Calculated properties

Ba2 Fe1 O6 Sb1 [Fm3̄m]; r²SCAN+U and HSE06; high-frequency dielectric constant ε∞: 4.65; vibrational part of the static dielectric constant: 18.6; index of refraction: 2.16; optical birefringence: 0.000; electronic zero-frequency reflectivity R(0): 0.134; electronic polarizability volume: 17.5 Å³ per formula unit
Fe8 Ga1 O16 Zn3 [Pm]; r²SCAN+U; F_vib(50 K): 65 meV/atom; F_vib(100 K): 64 meV/atom; F_vib(200 K): 56 meV/atom; F_vib(298 K): 41 meV/atom; F_vib(600 K): -42 meV/atom; F_vib(1000 K): -208 meV/atom
Heusler Ru₂MnSi [Fm3̄m]; DFT (PBEsol); intrinsic resistivity at 300 K: 35.0 μΩ-cm
Cd1 Hg2 S1 Te2 [Cmc2₁], holes; HSE06 + SOC; Seebeck coefficient α for a doping density of 1e+18/cm³ at room temperature: 459 μV K⁻¹; Seebeck coefficient α for a doping density of 1e+19/cm³ at room temperature: 274 μV K⁻¹; Seebeck coefficient α for a doping density of 1e+20/cm³ at room temperature: 125 μV K⁻¹; Seebeck coefficient α for a doping density of 1e+21/cm³ at room temperature: 34 μV K⁻¹